A Pb substitutional on Ga in tetragonal La-Ag-Ga-Al compound La2Ag3GaAl4 (P-4m2) (on 1 of 4 sublattice sites) was studied in r2SCAN, where its density of states within about 0.4 eV of the Fermi energy equals 0.418 states/eV per atom.
orthorhombic Mo3GeSi5 (Imm2) was studied in MACE-MPA-0 (machine-learned potential), where its formation enthalpy equals -0.44 eV/atom.